DFT results

## TiPt3Si6 [P3m1, #156]
MACE-MPA-0 (machine-learned potential) results
lowest ω_opt(Γ) (< 0 if imaginary): 37.41 cm^-1

## ZrCd [P4/nmm]
HSE results
electronic DOS in a window of about ±0.2 eV centered on the Fermi energy: 0.626 states/eV per atom
average Fermi velocity: 4.524 10⁵ m/s

## (100)-oriented WSi2C3 surface [I-4m2, #119], 9.3 Å slab
r²SCAN results
average nearest-neighbor distance: 1.870 Å
vertical distance between the film's topmost and bottommost nuclei: 8.045 Å
shortest nearest-neighbor distance: 1.771 Å

## (001)-oriented VAlF5 surface [Immm, #71], 11.3 Å slab
GGA-PBEsol results
max. atomic spin moment ms: 2.332 Bohr magnetons

## TiPo [P6_3/mmc, #194]
r²SCAN results
electronic DOS in a window of about ±0.4 eV centered on the Fermi energy: 0.949 states/eV per atom

## NaAcPb2Se2S2 [Imm2, #44]
HSE results
D_calc: 6.528 g/cm3
average nearest-neighbor distance: 2.971 Å
cell length a: 6.056 Å
cell parameter along the b axis: 6.150 Å
cell length c: 12.11 Å
avg. distance from S to its 6 NNs: 3.021 Å

## Ca2RuH6 [Fm-3m, #225], lithium incorporated on the calcium sublattice, 1 in every 8 substituted
RS-DDH results
total magnetic moment per cell: 1 Bohr magnetons
max. atomic spin moment ms: 0.258 Bohr magnetons

## LaFe [P63/mmc], neutral La vacancy, 32-atom cell, Fe-rich
GGA-PBEsol results
ΔEf: 3.07 eV

## NbV4In [F-43m], neutral V-on-In antisite, 24-atom cell, from the pure elements
MACE-MPA-0 (machine-learned potential) results
ΔEf: -0.02 eV

## Hg2Zn3S4Se [I-4m2], neutral Zn interstitial, 30-atom cell
SOGGA11 results
computed largest spacing between adjacent energy levels near the Fermi level: 0.501 eV
computed energy gap between occupied and unoccupied states: 0.501 eV

## Ca5Sb3 [P63/mcm], In substituting for Sb, 1 in 12
r²SCAN results
substitution energy: 1.86 eV

## Cu3Au-type VPt3, niobium incorporated on the vanadium sublattice, 1 in every 8 substituted
GGA-PBEsol results
cell length a: 3.882 Å
average distance from the impurity site to the 12 nearest atoms: 2.755 Å
relative change in volume per atom: 0.922 %

## tetragonal Cu2CdGeSe4
r2SCAN0 results
computed largest spacing between adjacent energy levels near the Fermi level: 1.754 eV
computed energy gap between occupied and unoccupied states: 1.754 eV
experiment: band gap = 1.29 eV (stannite, 300 K, indirect)

## Mg6LaSc [P4/mmm, #123], neutral scandium antisite on the magnesium site (next to 2 La, 10 Mg and 2 Sc), 32-atom host supercell
r2SCAN+D3(BJ) results
electronic DOS in a window of about ±0.4 eV centered on the Fermi energy: 0.577 states/eV per atom

## (11-20)-oriented Ba2RhNi surface [R3m, #160], 4.2 Å slab
BEEF-vdW results
net magnetic moment μ: 0.17 μB per atom

## (100)-oriented WTi3C4 surface [I4/mmm, #139], 10.7 Å slab
GGA-PBEsol results
work function φ: 3.94 eV

## wurtzite MgSe [P6_3mc, #186], antimony incorporated on the selenium sublattice, 1 in every 24 substituted
r²SCAN results
cell length a: 4.254 Å
cell length c: 6.796 Å
average distance from the impurity site to the 4 nearest atoms: 2.794 Å
relative change in volume per atom: 1.265 %

## Pt2Cu5 [C2/c, #15]
PET-OMat-S (machine-learned potential) results
remark: without LO-TO splitting
highest Γ-point phonon frequency: 228 cm^-1

## PdNi7 [P4/mmm, #123], copper incorporated on the nickel sublattice (site 2 of 4), 14.3% Cu doping
MS-PBEl results
electronic DOS in a window of about ±0.4 eV centered on the Fermi energy: 1.093 states/eV per atom
spin polarization ratio near the Fermi energy: -66.61 %
total magnetic moment per cell: 4.522 Bohr magnetons
max. atomic spin moment ms: 0.839 Bohr magnetons

## SnPt2Se6 [P-31m, #162], two-dimensional structure, N = 2 layers
r2SCAN+D3(BJ) results
remark: doubtful
harmonic average of the effective mass of holes over crystal directions: 1.044 mₑ

## Cs2PtF6 [P-3m1], Sr substituting for Cs, 25% Sr
GGA-PBEsol results
computed largest spacing between adjacent energy levels near the Fermi level: 1.777 eV
computed energy gap between occupied and unoccupied states: 0.769 eV

## La3ScNi8 [Cm, #8], neutral missing nickel atom (site 1 of 4), 36-atom host supercell
r²SCAN results
electronic DOS in a window of about ±0.4 eV centered on the Fermi energy: 0.672 states/eV per atom

## (10-11)-oriented Ag7In6 surface [R-3m, #166], 4.8 Å slab
MACE-MPA-0 (machine-learned potential) results
surface energy σ: 0.54 J m⁻²

## (101)-oriented Ni4CuAl5 surface [P4/mmm, #123], 8.5 Å slab
optB88-vdW results
electronic DOS in a window of about ±0.2 eV centered on the Fermi energy: 0.469 states/eV per atom